Calculated properties

With r2SCAN + spin-orbit coupling, we obtain for Mn2CrNb3 [#123] an orbital moment per Mn atom (M ∥ c) of 0.007 Bohr magnetons.
With r2SCAN + spin-orbit coupling, we obtain for Pd7MnAs2Te2 [#139] an orbital moment per Mn atom (M ∥ c) of 0.014 Bohr magnetons and an orbital moment per Mn atom (M ∥ a) of 0.012 Bohr magnetons.
Calculations on CoMg4Y [#51] with r2SCAN + spin-orbit coupling yield an Y orbital moment for magnetization along the b axis of -0.011 Bohr magnetons.
With r2SCAN + spin-orbit coupling, we obtain for Fe2Co3Al [Cmmm] an orbital moment per Fe atom (M ∥ a) of 0.048 Bohr magnetons and a Fe orbital moment for magnetization along the b axis of 0.049 Bohr magnetons.
Calculations on CoHfSc2 [#63] with r2SCAN + spin-orbit coupling yield an orbital moment per Sc atom (M ∥ a) of -0.004 Bohr magnetons, an orbital moment per Co atom (M ∥ a) of 0.018 Bohr magnetons, an orbital moment per Sc atom (M ∥ c) of -0.004 Bohr magnetons, an orbital moment per Hf atom (M ∥ c) of -0.008 Bohr magnetons and an orbital moment per Co atom (M ∥ c) of 0.041 Bohr magnetons.
With r2SCAN + spin-orbit coupling, we obtain for Rh5FeTi4 [#123] an orbital moment per Fe atom (M ∥ c) of 0.051 Bohr magnetons and an orbital moment per Fe atom (M ∥ a) of 0.055 Bohr magnetons.
Calculations on MnIrS3 [R-3] with r2SCAN + spin-orbit coupling yield an orbital moment per Mn atom (M ∥ c) of 0.016 Bohr magnetons and an orbital moment per Mn atom (M ∥ a) of 0.014 Bohr magnetons.
Calculations on FeCrV2 [#123] with r2SCAN + spin-orbit coupling yield an orbital moment per Cr atom (M ∥ c) of -0.005 Bohr magnetons, an orbital moment per Fe atom (M ∥ c) of 0.041 Bohr magnetons, an orbital moment per Cr atom (M ∥ a) of -0.004 Bohr magnetons and an orbital moment per Fe atom (M ∥ a) of 0.040 Bohr magnetons.
With r2SCAN + spin-orbit coupling, we obtain for CoNi2Pd6 [Fmmm] an orbital moment per Co atom (M ∥ c) of 0.091 Bohr magnetons and an orbital moment per Ni atom (M ∥ c) of 0.081 Bohr magnetons.
With r2SCAN + spin-orbit coupling, we obtain for ZnIn2CrO6 [P1] an orbital moment per Cr atom for M ∥ [1 −0.95 0.15] of -0.038 Bohr magnetons and an orbital moment per Cr atom for M ∥ [0.77 1 0.66] of -0.034 Bohr magnetons.
With r2SCAN + spin-orbit coupling, we obtain for VRhIrPt [Pmmm] an orbital moment per Ir atom (M ∥ c) of 0.055 Bohr magnetons and an orbital moment per Pt atom (M ∥ c) of 0.018 Bohr magnetons.
Calculations on Ni3Ir [Pmmn] with r2SCAN + spin-orbit coupling yield an orbital moment per Ir atom (M ∥ c) of 0.166 Bohr magnetons and an orbital moment per Ir atom (M ∥ a) of 0.153 Bohr magnetons.